Calculated properties

Calculations on a (110) film of VRu (about 8 Å thick, with Fe for the outermost Ru) with PBEsol (remark: doubtful) yield a WF of 4.45 eV.

With PBEsol, we obtain for the (110) surface of K2Li2SnTe4 [Fmm2] (13.0 Å film) an IP of 5.41 eV.

Calculations on CsAuH₃ [I4/mmm, No. 139] with PBEsol yield a C13 of 12.62 GPa, a C33 of 24.62 GPa, a C44 of 10.26 GPa, a Hill-averaged Poisson ratio of 0.283, an isotropic aggregate V_P of 2.037 km/s and a transverse acoustic velocity v_T in polycrystalline form of 1.120 km/s.

With rVV10, we obtain for Si-site Ir (Ir_Si) in CdI2-type SiS₂ (1 in every 9 substituted) (remark: doubtful) a net spin magnetic moment per cell of 0.385 Bohr magnetons and a maximum local spin moment of 0.097 Bohr magnetons.

Calculations on Mg₂NiGa₃ (010) [Cmcm, No. 63] (12.7 Å thick) with r2SCAN yield a DOS within ~0.2 eV of E_F of 0.394 states/eV per atom.

With MS-B86bl, we obtain for Mg₂AuSn (110) [P4/mmm, No. 123] (13.8 Å thick) a WF of 3.84 eV.

Calculations on SrAgBiSe₃ (010) [P2₁/m, No. 11] (6.3 Å thick) with r²SCAN+D3(BJ) yield an IP of 4.88 eV.

Calculations on Pd-site In (In_Pd) (site 2 of 3) in La₂Pd₄Al₃Si [P-4m2, No. 115] (1 in every 16 substituted) with PBEsol yield a DOS within ~0.4 eV of E_F of 0.622 states/eV per atom.

With PBEsol, we obtain for Co₃Ni₈ (100) [C2/m, No. 12] (7.5 Å thick) an average nearest-neighbour interatomic distance of 2.382 Å, a distance between the top and bottom atomic planes of the slab of 6.930 Å and a minimum nearest-neighbour distance of 2.344 Å.

With r2SCAN, we obtain for Ni₃Si (100) [I4/mmm, No. 139] (5.2 Å thick) a WF of 4.85 eV.

Calculations on AgCu2 [C2/m] with PBEsol yield a DOS within ~0.4 eV of E_F of 0.300 states/eV per atom.

Calculations on P-site Se (Se_P) in BaGaP₂O₈ [C2/m, No. 12] (1 in every 8 substituted) with r²SCAN+D4 (remark: doubtful: the average over energy may be far from the value at the Fermi level itself, and can even change the other way) yield a DOS within ~0.4 eV of E_F of 0.607 states/eV per atom.

With HSE12s, we obtain for Zr₄CoAg [P4/mmm, No. 123] a magnetic moment of 0.22 μB/atom.

With r2SCAN, we obtain for ZrPt4Hg2Au2 [Imm2] (remark: doubtful: the cell and its end members may not have kept one structure) an enthalpy of mixing ΔH_mix from the I4/mmm end members ZrPt₄Au₄ and ZrPt₄Hg₄ of -2.062 meV/atom.

With HSE12, we obtain for a (11-20) film of NaTiS2 (about 10 Å thick, with Ag for the outermost Na) a calculated band-gap energy of 0.00 eV.

With LDA, we obtain for Mg₅Pt₃ (101) [I4/mcm, No. 140] (9.4 Å thick) (remark: doubtful: it includes the strain energy of another functional's geometry) a surface formation energy of 1.36 J m⁻².